Task: estimate the HSE06 on r²SCAN+rVV10 geometries result for Mg/Sb-substituted TiO2 with the α-PbO2 crystal structure (4 Ti-site Mg and 8 Ti-site Sb per 12 f.u.) (lowest arrangement found, stress-free) (remark: the same calculation in r2SCAN+rVV10 missed its lab check; these methods wrongly put other TiO2 phases below rutile; the α-PbO2-type cell's phonons weren't tested).
Answer: relative energy (rutile = 0) 185.0 meV per formula unit

Task: estimate the r²SCAN+rVV10 result for anatase TiO2 with 1 Y for Ti and 1 V for Ti in 16 formula units (lowest arrangement found, stress-free) (remark: this method missed its lab check; the rutile cell can't hold a distortion that may lower it; these methods wrongly put other TiO2 phases below rutile).
Answer: relative energy (rutile = 0) 8.2 meV per formula unit

Q: What does DFT (LDA) give for (In, F) co-doped anatase TiO2 (1 In_Ti + 1 F_O in 16 f.u.) (lowest arrangement found, stress-free) (remark: the same calculation in r2SCAN+rVV10 missed its lab check; these methods wrongly put other TiO2 phases below rutile)?
A: The relative energy (rutile = 0) is -7.4 meV per formula unit.

Q: What does DFT (LDA) give for Zn/W-substituted TiO2 with the α-PbO2 crystal structure (1 Ti-site Zn and 1 Ti-site W per 16 f.u.) (lowest arrangement found, stress-free) (remark: the same calculation in r2SCAN+rVV10 missed its lab check; these methods wrongly put other TiO2 phases below rutile; the α-PbO2-type cell's phonons weren't tested)?
A: The relative energy (rutile = 0) is -13.7 meV per formula unit.